First-principles data

Sr2As3 (space group Pnna) by r²SCAN+rVV10 → nearest-neighbour As–As distance 2.47 angstrom, Sr–As nearest-neighbor distance 3.11 angstrom
K3Mn2O8 (space group R-3m) by r²SCAN+U → Mn–O nearest-neighbor distance 1.61 angstrom, K–O nearest-neighbor distance 2.71 angstrom
Mo3Cr3Ga2 (space group R32) by r²SCAN → Mo–Cr nearest-neighbor distance 2.40 angstrom, Cr–Ga nearest-neighbor distance 2.65 angstrom
Tl2AgCeCl6 (space group P2_1/c) by r²SCAN+U → Ag–Cl nearest-neighbor distance 2.72 angstrom, Ce–Cl nearest-neighbor distance 2.76 angstrom, Tl–Cl nearest-neighbor distance 3.19 angstrom
Lu5Pb3 (space group P63/mcm) by r²SCAN → Lu–Pb nearest-neighbor distance 3.02 angstrom
Ta4Co5 (space group I4/mmm) by r²SCAN → Ta–Co nearest-neighbor distance 2.43 angstrom, nearest-neighbour Co–Co distance 2.50 angstrom
Ca2LaAl (space group P4mm) by r²SCAN → La–Al nearest-neighbor distance 3.24 angstrom, Ca–Al nearest-neighbor distance 3.25 angstrom, nearest-neighbour Ca–Ca distance 3.73 angstrom
RbPbPdF6 (space group Imma) by r²SCAN → Pd–F nearest-neighbor distance 1.96 angstrom, Pb–F nearest-neighbor distance 2.40 angstrom, Rb–F nearest-neighbor distance 2.82 angstrom